According to DFT-r2SCAN, a (100)-oriented surface of Ta4BaO6 in #123 (Ta3O3 termination above BaTaO3) has an E_vac − E_F of 3.19 eV.
According to DFT-r2SCAN, an isolated As solute atom in dihafnium silicide in #140 (remark: it replaces Si; with a chemical potential of -2.37 eV for the replaced atom) has a ΔH_sol (elemental solute reference) of -2.83 eV.
According to DFT-r2SCAN, a (110)-oriented surface of Tl5Ce3 in #63 (half a layer of Tl termination above Ce) has an E_vac − E_F of 3.60 eV.
At the DFT-r2SCAN level, the Hf–F complex (Hf_{Zr}–F_{i}) in monoclinic zirconium dioxide (remark: Hf_Zr–F_i(+1) can rearrange into a lower defect; Hf_Zr–F_i can rearrange into a lower defect) shows a (+/0) donor level above the valence band of 0.03 eV.
At the DD-RSH-CAM level, a native O interstitial in cubic scandia in #206 shows a (2+/+) double donor level above the valence band of 1.21 eV, a (2+/+) double donor level below the conduction band of 6.08 eV, a (+/0) donor level above the valence band of 1.78 eV, a (+/0) donor level below the conduction band of 5.51 eV, a (0/2-) transition level above the valence band of 3.15 eV and a (0/2-) transition level below the conduction band of 4.14 eV.
According to r2SCAN with HSE06 band edges, Sm replacing Pb in octalithium plumbate in #148 (remark: further charges may be stable) has a zero-phonon transition energy for electron capture by the q = 0 defect of 2.61 eV, a structural relaxation energy after a defect of charge 0 captures an electron of 0.82 eV, a mean phonon energy E_ph for capture of an electron by the 0 charge state of 71 meV, a lower limit of the Huang-Rhys parameter for electron capture at q = 0 of 11.5, a classical nonradiative multiphonon (NMP) barrier for electron capture in charge state 0 of 0.97 eV and an emission peak energy for radiative electron capture in charge state 0 of 1.79 eV.
At the DFT-r2SCAN level, a (011)-oriented surface of BiLa3O7 in #63 (O termination above 2 O) shows a vertical relaxation of surface oxygen (negative towards the centre of the slab) of -0.10 angstrom.
According to r2SCAN+rVV10, the (10-10) surface of Ba3P2S8 in P-3m1 (ending in half a plane of Ba over 2 S) has a specific surface energy of 0.43 J/m^2.
According to DFT-HSE06, Al on P's site in Ca3Al2P4 in C2/c (site 8f at 0.11 0.33 0.48) (remark: further charges may be stable) has a (+/0) donor level above the valence band of 0.64 eV, a (+/0) donor level below the conduction band of 1.29 eV, a (0/-) acceptor level above the valence band of 0.98 eV, a (0/-) acceptor level below the conduction band of 0.95 eV, a (-/2-) double acceptor level above the valence band of 1.52 eV and a (-/2-) double acceptor level below the conduction band of 0.41 eV.
According to r2SCAN+U, a (100)-oriented surface of FeSr2SbO6 in #87 (2 O termination above Sr2FeSbO2, from the bulk band edges) has a CBM depth below vacuum of 4.09 eV.
At the r2SCAN with HSE06 band edges level, Mo replacing Ta in anosovite-type tantalum(V) nitride (at (0, 0.13, 0.56), Wyckoff 8f) shows a number of unpaired electrons (q = +1) of 0.00, a number of unpaired electrons (q = 0) of 1 and a number of unpaired electrons (q = -1) of 2.
According to DFT-r2SCAN, a (101)-oriented surface of ThCr2Si2-type Co2BaAs2 (As termination above Co) has an isotropic part of the surface stress tensor (positive for tension) of 0.2 N/m.
According to r2SCAN+rVV10, a substitutionally disordered alloy of In0.889Ga0.111As in #216 has a ΔH_mix of 6.3 meV per atom, a symmetric Margules parameter W of 0.127 eV per shared site, a calculated density of 5.59 g cm⁻³ and a departure of the cell volume from Vegard's law (positive if larger) of 0.0 %.
According to r2SCAN with HSE06 band edges, an O vacancy defect in YBiP2O8 in #119 (most favourable growth environment for this defect, position 8i, (x, y, z) = (0.32, 0, 0.1)) (remark: further charges may be stable) has a defect formation energy E^f for a mid-gap Fermi level of 1.95 eV.
According to r2SCAN with HSE06 band edges, a H interstitial in CuCaSF in #129 has a spectral width of the emission at T = 300 K (h⁺ capture, initial q = -1) of 0.48 eV.
According to r2SCAN+rVV10, a (010)-oriented surface of Sr3Se2S in #71 (Sr3Se2S termination above Sr3Se2S, from the bulk band edges) has a CBM depth below vacuum of 2.15 eV.
At the r2SCAN+rVV10 with HSE06 band edges level, Ho replacing Zn in ZnMg2Te3 in #9 (at the chemical potential limit most favorable to the defect) shows a defect formation energy of the +1 charge state for E_F at the valence band edge of -0.17 eV, a defect formation energy of the -1 charge state for E_F at the valence band edge of 4.47 eV, a defect formation energy of the -2 charge state for E_F at the valence band edge of 7.70 eV and a defect formation energy of the -3 charge state for E_F at the valence band edge of 11.09 eV.
At the DFT-HSE06 level, Li replacing Cd in ordered Mg0.25Cd0.75Te in #215 (remark: further charges may be stable) shows a (+/0) donor level above the valence band of 0.06 eV, a (+/0) donor level below the conduction band of 1.94 eV, a (0/-) acceptor level above the valence band of 0.11 eV and a (0/-) acceptor level below the conduction band of 1.89 eV.
At the DFT-HSE06 level, a (101)-oriented surface of MnCuLaSe3 in #11 (Se termination above Mn, from the bulk band edges) shows a CBM depth below vacuum of 4.35 eV.
At the r2SCAN+rVV10 level, Ca(H2PO4)2·H2O in #2 shows an E_f of -1.94 eV/atom. Experimentally, it has a formation enthalpy of -3409.7 kJ/mol for Ca(H2PO4)2(H2O), or -1.9633 eV/atom (single crystal, 298 K).
According to DFT-r2SCAN, C on B's site next to a vacancy of N in BN in F-43m (remark: C_B–v_N can rearrange into a lower defect; at or just beyond a band edge in HSE06) has a (3+/2+) triple donor level above the valence band of -0.68 eV.
At the DFT-r2SCAN level, a (11-23)-oriented surface of YSc3B4O12 in #155 (O termination above half a layer of B, Y, O (out of 3 O), O, O, half a layer of Sc, B, O, 2 O, half a layer of O and Sc, from the bulk band edges) shows an ionization potential of 7.14 eV.
According to DFT-HSE06, a vanadium vacancy defect in zircon-type scandium vanadate (remark: further charges may be stable) has a (-/2-) double acceptor level above the valence band of 3.21 eV, a (-/2-) double acceptor level below the conduction band of 1.03 eV, a (2-/3-) triple acceptor level above the valence band of 3.34 eV, a (2-/3-) triple acceptor level below the conduction band of 0.91 eV, a (3-/5-) transition level above the valence band of 3.41 eV and a (3-/5-) transition level below the conduction band of 0.83 eV.
According to DFT-r2SCAN, a (10-1)-oriented surface of Y6C3S2 in #12 (3 Y termination above C3S2) has an isotropic part of the surface stress tensor (positive for tension) of 1.5 N/m.